DFT results

NaBaHgBi (F-43m), +1.5% biaxial strain in the (111) plane, other dimensions held by vdW-DF-C09 (remark: doubtful) -> hole effective mass (harmonic mean over directions) 0.220 m₀
Sr5N2Se2 (C2/m, monoclinic) by DFT (LDA) -> hole effective mass (harmonic mean over directions) 1.609 m₀
YLuAl2O6 (P-3m1, trigonal) by DFT-PBEsol -> hole effective mass (harmonic mean over directions) 1.219 m₀
LiAg2MoO3F3 (R3, rhombohedral) by DFT-r2SCAN (remark: doubtful) -> hole effective mass (harmonic mean over directions) 5.825 m₀
C22H10Cl4N2 (P-1, triclinic), 4 GPa by r²SCAN+D3(BJ) (remark: doubtful) -> hole effective mass (harmonic mean over directions) 1.394 m₀
CH4N2Te (Pnma, orthorhombic) by DFT (LDA) (remark: doubtful) -> hole effective mass (harmonic mean over directions) 2.187 m₀
SnGe3Si6 (Imm2) by optPBE-vdW (remark: doubtful: the gap is so narrow that the bands may be inverted) -> hole effective mass (harmonic mean over directions) 0.146 m₀
C5RuSe5 (C2/c, monoclinic) by DFT (LDA) -> hole effective mass (harmonic mean over directions) 1.079 m₀
LaTeF (P4/nmm, tetragonal) by DFT-PBEsol -> hole effective mass (harmonic mean over directions) 0.379 m₀
C2H3N (methyl cyanide) (P21/c, monoclinic), 1.5 GPa by DFT (LDA) (remark: doubtful) -> hole effective mass (harmonic mean over directions) 2.125 m₀
KAsS3 (Immm) by DFT-r2SCAN (remark: doubtful) -> hole effective mass (harmonic mean over directions) 1.005 m₀
Al2SnTe (I-42d) by DFT-PBEsol -> hole effective mass (harmonic mean over directions) 0.178 m₀, GH 23.14 GPa, VRH Young's modulus 59.33 GPa, stiffness matrix element C11 65.77 GPa, stiffness matrix element C12 36.38 GPa
Rb2PbHfSe4 (P-1, triclinic), P-1-type ordering by DFT-PBEsol (remark: doubtful) -> hole effective mass (harmonic mean over directions) 0.558 m₀
C4H4N8 (P21/c) by HSE06+D3(BJ) (remark: doubtful) -> hole effective mass (harmonic mean over directions) 3.043 m₀
α-quartz GeO2 (P3121), +1.5% uniaxial strain along [1-100], other dimensions held by DFT-r2SCAN (remark: doubtful) -> hole effective mass (harmonic mean over directions) 5.079 m₀
CuAgC4N6 (Amm2), +1% biaxial strain in the (001) plane by DFT-r2SCAN (remark: doubtful) -> hole effective mass (harmonic mean over directions) 6.123 m₀